First-principles data

| Formula | Case | Method | Remark | Activation energy relative to the separately adsorbed reactants [eV] |
|---|---|---|---|---|
| the reaction Ru(tmm)* + O* → Ru(CH2C(CH)CH2)* + OH* on Ru(10-15) | tmm: trimethylenemethane | rev-vdW-DF2 | this method missed its lab check | 1.80 |
| step in which adsorbed CH2C(CH)CH2 and adsorbed O react to give adsorbed CH2C(C)CH2 and adsorbed OH on Mo(111) | - | RPBE//rev-vdW-DF2 | - | 0.79 |